First-principles data

When SnRhHf (space group P$\bar{6}$2c, #190) is calculated with LAK, the density of states within about 0.4 eV of the Fermi energy is 0.303 states/eV per atom. When Ga$_4$AlZn$_3$ (space group R$\bar{3}$m, #166) is calculated with HSE06, the density of states within about 0.4 eV of the Fermi energy is 0.287 states/eV per atom and the highest Γ-point phonon frequency of the simulation cell is 291.1 cm^-1. We ran HSE06 on a neutral Zn vacancy in Ti2ZnSn (space group P4/mmm) (32-atom cell) and found that its density of states within about 0.4 eV of the Fermi energy is 0.541 states/eV per atom. We ran SCAN+rVV10 on a neutral Pd vacancy (site 4 of 4) in Pd4Te5S3 (space group P3m1) (36-atom cell) and found that its density of states within about 0.4 eV of the Fermi energy is 0.461 states/eV per atom. We ran HSE06 on substitutional aluminum on the nickel site ($\mathrm{Al_{Ni}}$) in SnNiMn (space group F$\bar{4}$3m, #216) (sublattice concentration 1/8) (remark: doubtful) and found that its density of states within about 0.4 eV of the Fermi energy is 0.349 states/eV per atom. We ran HSE06 on Mo$_5$Nb$_3$ (space group Im$\bar{3}$m, #229) and found that its density of states within about 0.4 eV of the Fermi energy is 0.486 states/eV per atom. We ran PBEsol on Zn$_2$Ca$_2$Sr$_3$Ba$_5$ (space group Imm2, #44) and found that its density of states within about 0.4 eV of the Fermi energy is 1.292 states/eV per atom, its arithmetic mean of the Voigt and Reuss shear moduli is 9.20 GPa, its polycrystalline Young's modulus (Hill) is 22.72 GPa, its highest Γ-point phonon frequency of the simulation cell is 126.6 cm^-1, its ΔE$_{mix}$ vs. P4/mmm Ba$_4$CaZn and P4/mmm Sr$_4$CaZn is -2.447 meV per atom and its Poisson's ratio (Hill) is 0.235. When CaMgSn6 (space group P4/mmm) is calculated with PBEsol, the density of states within about 0.4 eV of the Fermi energy is 0.460 states/eV per atom. We ran HSE06 on Al$_4$PtCo$_2$Ru (space group C2/m, #12) and found that its density of states within about 0.4 eV of the Fermi energy is 0.222 states/eV per atom. When GaNiZr$_4$ (space group P4/mcc, #124) is calculated with HSE06, the density of states within about 0.4 eV of the Fermi energy is 0.892 states/eV per atom and the highest Γ-point phonon frequency of the simulation cell is 233.1 cm^-1. We ran r2SCAN+SOC on substitutional aluminum on the zinc site ($\mathrm{Al_{Zn}}$) in ZnPt$_2$LaSi (space group P4/nmm, #129) (25% Al doping) and found that its density of states within about 0.4 eV of the Fermi energy is 0.637 states/eV per atom. When a neutral missing zirconium atom ($\mathrm{v_{Zr}}$) in Zn$_3$Zr$_2$Hf (space group P4/mmm, #123) (supercell size: 24 atoms) is calculated with r²SCAN, the density of states within about 0.4 eV of the Fermi energy is 0.676 states/eV per atom. We ran rev-vdW-DF2 on substitutional ruthenium on the germanium site ($\mathrm{Ru_{Ge}}$) in Hf$_3$Ge$_2$ (space group P4/mbm, #127) (sublattice concentration 1/12) and found that its density of states within about 0.4 eV of the Fermi energy is 0.662 states/eV per atom. When a neutral missing copper atom ($\mathrm{v_{Cu}}$) in Cu$_3$NiMg$_2$ (space group R$\bar{3}$m, #166) (supercell size: 24 atoms) is calculated with HSE06, the density of states within about 0.4 eV of the Fermi energy is 0.292 states/eV per atom. When substitutional phosphorus on the sulfur site ($\mathrm{P_{S}}$) in EuRbS$_2$ (space group R$\bar{3}$m, #166) (sublattice concentration 1/14) is calculated with HISS (remark: doubtful: the run may have ended in a false, metastable or unconverged electronic or spin state), the density of states within about 0.4 eV of the Fermi energy is 0.101 states/eV per atom and the spin polarization ratio near the Fermi energy is 99.93 %. We ran r²SCAN on a neutral missing titanium atom ($\mathrm{v_{Ti}}$) in Al$_3$MoTi$_4$ (space group P4/mmm, #123) (supercell size: 32 atoms) and found that its density of states within about 0.4 eV of the Fermi energy is 0.620 states/eV per atom.